Computed values

| Formula | Case | Method | Remark | Energy relative to 0.875 rock-salt SrO + 0.125 rock-salt MgO [meV per formula unit] |
|---|---|---|---|---|
| rock-salt SrO with 2 Mg for Sr in 16 formula units | one quasi-random cell, stress-free | DFT (LDA) | not checked against measurements | 172.1 |